DFT results

[DFT (PBEsol)] Sc₃AsSe₂(010) surface (space group C2/m, monoclinic), 17.2 Å thick film: electron work function = 3.57 eV
[r2SCAN+SOC] HfZrTi₂Si₈ (space group Pmm2, orthorhombic), Lu-on-Zr substitution (Lu_Zr), 1-in-4 replacement: density of electronic states g(E) within roughly 0.4 eV on either side of the Fermi level = 0.233 states/eV per atom
[DFT (PBEsol)] AgZn2AlSe4 (space group Fmm2): harmonic average of the effective mass of holes over crystal directions = 0.269 m0
[HISS] NbWS₃Se (space group Pm, monoclinic), 2D slab, 2L: density of electronic states g(E) within roughly 0.2 eV on either side of the Fermi level = 0.297 states/eV per atom